First-principles data

Compound; Space group; Method; Result
cubic BLi2Pt3 (1 1 0) surface; P4_332; RPBE; "adsorption energy of H by RPBE -0.58 eV; adsorption energy of S by RPBE -1.663 eV; adsorption energy of H less that of S by RPBE 1.08 eV"
rhombohedral Pd3Se4 (0001) surface; R-3m; RPBE; "adsorption energy of H by RPBE 0.33 eV; adsorption energy of OOH by RPBE 4.359 eV; adsorption energy of H less that of OOH by RPBE -4.03 eV"